compound  method  result
Ti5Si3 on Si(110), with segregated Sn  DFT-r2SCAN  energy per unit interface area 0.839 J m-2
monoclinic MoO2(010)/tetragonal TaTe4(100) stack  r2SCAN+rVV10  work of separation (WoS) 0.349 J m-2; shortest interatomic distance across the interface 2.64 angstrom; ΔΦ (film relative to the substrate) -0.0810 eV